Calculated properties

Formula & Case & Functional & Average Born dynamical charge of N transverse to the c axis [e] & Average Born effective charge of N along the c axis [e] \\
\hline
Zn and Zr co-doped wurtzite GaN (8.33% and 8.33% of cation sites, respectively) & (0001)-oriented film at +2% biaxial strain, single Ga$_{40}$Zn$_4$Zr$_4$N$_{48}$ special quasirandom structure & r2SCAN+rVV10 & -2.73 & -2.91 \\